rhombohedral In6WO12(0001)/hexagonal MoTe2(0001) interface
functional: r²SCAN+rVV10
interface separation energy: 0.436 J/m2
d_min (film–substrate): 3.16 Å
interface dipole: 0.474 eV

F-43m BP(100) on Fm-3m BaS(100)
functional: r²SCAN+rVV10
interface separation energy: 1.63 J/m2
d_min (film–substrate): 1.86 Å
interface dipole: 2.55 eV

P21/c HfO2(10-1) on P63mc ZnO(10-10)
functional: r²SCAN+rVV10 with HSE06 band edges
VBO (HfO2 relative to ZnO): -0.210 eV
CBO (HfO2 relative to ZnO): 2.93 eV
measured: the interface of HfO2 with ZnO: conduction band offset = 2.29 eV (HfO2's edge is the higher)

P6/mmm LaZn5(10-10) on P63/mmc Ru(10-10), fit 2
functional: r²SCAN+rVV10
interface separation energy: 4.26 J/m2
d_min (film–substrate): 2.61 Å
contact potential difference V_CPD: -0.685 eV

ordered Ba3Sb0.5P1.5 in I-42d
functional: r²SCAN+rVV10
bulk elastic modulus: 29 GPa

Im-3m Nb(110) on I4/mcm TlSe(110)
functional: r²SCAN+rVV10
remark: this method failed a lab check: work of separation
interface separation energy: 1.84 J/m2

cubic SrTiO3(100)/cubic ZnTe(100) interface
functional: r²SCAN+rVV10
interface separation energy: 0.764 J/m2
d_min (film–substrate): 1.93 Å
interface dipole: -2.71 eV

hexagonal CdS(11-20)/tetragonal CuGaS2(101) interface
functional: r²SCAN+rVV10
interface separation energy: 0.605 J/m2
d_min (film–substrate): 2.34 Å
interface dipole: -0.312 eV

Pt3Ir gate on a-ZrO2
functional: r2SCAN meta-GGA
remark: a learned potential made the glass; this method failed a lab check: effective work function on HfO₂
effective work function of the metal on the dielectric: 5.05 eV

film of fcc Cu(111) on high-temperature hexagonal BaAl2O4(0001)
functional: r²SCAN+rVV10 with HSE06 band edges
remark: this method failed a lab check: a barrier's change between two metals on one substrate
n-type SBH: 2.21 eV
p-type SBH: 3.42 eV

cubic GaP(110)/rhombohedral RbNdO2(10-14)
functional: r²SCAN+rVV10 with HSE06 band edges
remark: 4f levels left out
VBO (GaP relative to RbNdO2): 1.05 eV
CBO (GaP relative to RbNdO2): -1.53 eV

film of 3C-Ag(111) on hexagonal CaP(10-10)
functional: r²SCAN+rVV10 with HSE06 band edges
remark: this method failed a lab check: a barrier's change between two metals on one substrate
n-type SBH: 0.346 eV
p-type SBH: 0.680 eV

Hf3Al gate on a-Al2O3
functional: r2SCAN meta-GGA
remark: a learned potential made the glass; this method failed a lab check: effective work function on HfO₂
effective work function of the metal on the dielectric: 3.65 eV

orthorhombic LaGaO3(001)/orthorhombic perovskite CaMnO3(001) interface
functional: r²SCAN+rVV10
interface separation energy: 3.25 J/m2
d_min (film–substrate): 1.88 Å
interface dipole: 0.453 eV

fcc Cu(111)/rhombohedral Bi2Te2S(0001) interface
functional: r²SCAN+rVV10
d_min (film–substrate): 2.73 Å
interface dipole: 0.821 eV

Pnma GeSe(100) on Pnma InSbS3(001)
functional: r²SCAN+rVV10
interface separation energy: 0.264 J/m2
d_min (film–substrate): 3.36 Å
interface dipole: 0.0782 eV

VSe2 contact to 1L MoSe2
functional: r²SCAN+rVV10 with HSE06 band edges
remark: this method failed a lab check: a barrier's change between two contacts, against spectra
n-type SBH: 1.21 eV
p-type SBH: 0.591 eV

fergusonite LuNbO4 in C2/c
functional: r2SCAN meta-GGA
ρ_calc: 7.75 g/cc
signed distance to the hull of all other phases (positive above): -105 meV per atom
cohesive energy per atom: 7.11 eV/atom

Hf2NiGa3 in Cm
functional: r2SCAN meta-GGA
rigidity modulus: 76 GPa
elastic modulus: 193 GPa

P4/mmm BaNb4O6(001) on Fm-3m Cu(111), fit 4
functional: r²SCAN+rVV10
interface separation energy: 1.37 J/m2
d_min (film–substrate): 2.51 Å
contact potential difference V_CPD: -2.06 eV

P63/mmc Zr(10-10) on Pnma YCrO3(110)
functional: r²SCAN+rVV10 with HSE06 band edges
remark: this method failed a lab check: a barrier's change between two metals on one substrate
n-type SBH: 1.16 eV
p-type SBH: 3.27 eV

tetragonal FePd(001)/face-centered cubic Pd(100) interface, coincidence cell 3
functional: r²SCAN+rVV10
interface separation energy: 4.78 J/m2
d_min (film–substrate): 2.38 Å
contact potential difference V_CPD: -0.759 eV

orthorhombic CsCuO(010)/trigonal BaMg2As2(0001), coincidence cell 2
functional: r²SCAN+rVV10 with HSE06 band edges
VBO (CsCuO relative to BaMg2As2): -1.25 eV
CBO (CsCuO relative to BaMg2As2): -0.637 eV

Im-3m Ta(100) on P3221 SiO2(01-11)
functional: r²SCAN+rVV10
d_min (film–substrate): 2.16 Å